Ag$_{2}$CdSSe$_{3}$Si (Cm) by GGA-PBEsol => formation energy -0.35 eV per atom